1. PdRbCsSe2 (C2/m), ordered C2/m structure with 71% unlike-atom pairs: r²SCANh calculated energy gap 1.79 eV
2. V9W4 (R-3m): DFT-PBEsol a-axis lattice constant 4.867 angstrom, lattice parameter c 26.36 angstrom, ρ_calc 11.00 g/cc, ⟨d_NN⟩ 2.497 angstrom
3. rhombohedral Se (R-3), at 3 GPa: HSE06+D3 hole conductivity effective mass (directional harmonic mean) 1.367 m0 [measured: Se (trigonal, P3121) at ambient pressure: hole mass 1.4 m_e (density-of-states)]
4. NbB12 (Fm-3m): DFT-HSE06 near-Fermi-level density of states (DOS, window half-width ≈ 0.4 eV) 0.121 states/eV per atom